Formula	Space group	System	Method	Result
CrPSe<sub>3</sub>(001) surface	P2<sub>1</sub>/m	PSe-terminated, with 2 Se beneath, from the bulk band edges	r2SCAN+rVV10	electron affinity (EA) 4.6 eV
SnZnCu<sub>2</sub>SeS<sub>3</sub>	P1	substitutional Sb on the Sn site, defect formation energy minimized over growth conditions	r2SCAN with HSE06 band edges	energy of defect formation with the Fermi level at the gap centre 0.93 eV